First-principles data

| compound | space group | system | method | average DOS within approximately ±0.4 eV of the Fermi level [states/eV per atom] |
|---|---|---|---|---|
| Ti-Ta-Pt-Al compound TiTaPtAl3 | Amm2, orthorhombic | Pt-site Ni (Ni(Pt)), 1 in 6 | r²SCAN | 0.460 |